Simulation summary

compound, symmetry, case, functional, remark, result
hydroxylated m-HfO2(-111) (2.3 terminal OH and 2.3 μ-OH per nm²), -, "band of the Hf-O stretch of OH bonded to two Hf (mixed with the bend of OH bonded to two Hf; antisymmetric Hf-O stretch of O bonded to four Hf; the lower in wavenumber of 2 such; one mode per cell) at the reacting site before the step O-H* + O-Hf(OH)3* → (O)2Hf(OH)2* + H2O (earlier: HfCl4 binds at O-H and loses Cl as HCl, then H2O replaces the grafted group's Cl with OH, releasing HCl (three times)), cell area 1.3 nm²", r²SCAN+rVV10, -, average bond length for the stretching mode 2.174 angstrom; Cartesian force constant of the bonded pair projected onto the bond axis 5.4 eV/Å²
SnF4(001), -, "reaction Sn(NMe2)2* + F* + HNMe2(g) → Sn(NMe2)3* + HF(g) at a top Sn atom (originally bonded to 6 F), 1.65 nm² cell", HSE06-D3(BJ)//r²SCAN+rVV10, not checked against measurements; a state may be metastable, reaction energy for uptake of the ligand 0.95 eV
zinc-blende GaAs, F-43m, "Sb on Ga's site, net spin 0 μB at charge +2 and 1 μB at charge +1", HSE06, -, ε(+/2+) − E_v 0.78 eV; E_c − ε(+/2+) 0.57 eV
amorphous In-Ga-Zn oxide (In:Ga:Zn = 2:1:3), -, "Zn atom (bonded to 4 O; 3.94 Å from the defect) at an O vacancy with one H 2.6 Å away (charge -1; as H on metal; the missing O was bonded to 3 In and 1 Zn; the metals nearest to the vacant site are In at 1.8 Å, Zn at 2.3 Å, In at 2.3 Å, In at 2.6 Å and Zn at 2.8 Å)", r2SCAN, "such values missed their lab check; a learned potential made the glass; it may ionize in a larger cell; metals trap two of the electrons, and in HSE06 such forms are almost never as stable as charge +1", ⁶⁷Zn quadrupolar coupling constant C_Q 23.4 MHz; asymmetry η_Q of the quadrupole coupling tensor 0.86
rhombohedral ZnInGaO4, R3m, "tungsten substituting for gallium, ordered model, q = +3, n_def = 1×10²⁰ cm⁻³, without phonon-carrier scattering", HSE06 (partly with r²SCAN force constants) + T-matrix and Boltzmann transport, "the same calculation in r2SCAN missed its lab check on dopants that give free carriers; the defect's scattering is probably a little low; the real, disordered material conducts heat much less well", average inverse relaxation time for phonon-defect scattering at 2 THz 26 ns⁻¹
rocksalt MgO, -, "lithium substituting for magnesium adjacent to the hydrogen interstitial, charge 0, atom: Mg with 1 H at 1.99 Å and 6 O at 1.99 to 2.24 Å, 2.0 Å from the defect", HSE06 ΔSCF on r²SCAN geometries, "such values missed their lab check, which had only other elements; the frozen core may make Mg's shifts 10 to 20% too large", Mg 2p XPS chemical shift relative to the defect-free host 0.24 eV
amorphous In-Ga-Zn oxide (In:Ga:Zn = 2:3:1), -, "O atom (bonded to 2 In and 1 Zn; 2.80 Å from the defect) at interstitial H (charge -1; as H on metal; nearest metals Ga at 1.7 Å, Zn at 1.8 Å, Ga at 2.7 Å, Ga at 3.1 Å and In at 3.2 Å)", LAK on r²SCAN geometries, such values missed their lab check; a learned potential made the glass; usually not the lowest form at this charge, nuclear quadrupole coupling constant C_Q of ¹⁷O 6.08 MHz
amorphous indium gallium oxide with an atomic In:Ga ratio of 1:5, -, "Ga atom (bonded to 5 O at 1.88 to 1.98 Å), defect-free quenched configuration #5", HSE06 on r²SCAN geometries, such values missed their lab check; a learned potential made the glass, C_Q(⁷¹Ga) 23.4 MHz